First-principles data

gas-phase ligand-exchange reaction GeCl₄ + Al(C₂H₅)₃ → GeCl₃CH₂CH₃ + Al(C₂H₅)₂Cl by CCSD(T)//ωB97X-D3(BJ) (remark: not checked against measurements) → ΔH of reaction at 298 K -142.4 kJ/mol
gas-phase reaction MoH6 + NH3 → MoH5(NH2) + H2 by PBE0-D3(BJ) (remark: not checked against measurements) → enthalpy change of the reaction at 298 K -85.2 kJ/mol, entropy change of the reaction at 298 K and 1 bar -20 J/(mol K)
the gas-phase reaction Hf(NiPr2)(OMe)3 → Hf(NHiPr)(OMe)3 + propene by CCSD(T)//PBE0-D3(BJ) (remark: not checked against measurements) → enthalpy change of the reaction at 298 K 69.4 kJ/mol
gas-phase protolytic ligand exchange between AlCl₃ and CH₃CH(CH₃)OH forming Al(CH₃CH(CH₃)O)Cl₂ and HCl by ωB97M-V//ωB97X-D3(BJ) → ΔH of reaction at 298 K 11.3 kJ/mol, ΔG_rxn (100 °C, 1 bar) 21.1 kJ/mol, ΔG_rxn (200 °C, 1 bar) 24.5 kJ/mol, ΔG_rxn (300 °C, 1 bar) 28.0 kJ/mol, ΔG_rxn (400 °C, 1 bar) 31.5 kJ/mol